Computed values

Within vdW-DF, willemite-II trisilicon tetranitride in #220 is found to have a relative total energy (P63/m phase taken as zero) of 88.03 meV/atom.

cubic spinel germanium(IV) nitride was studied in r²SCAN+D3(BJ) (remark: doubtful: it includes the strain energy of another functional's geometry), where its relative total energy (P63/m phase taken as zero) equals 52.06 meV/atom.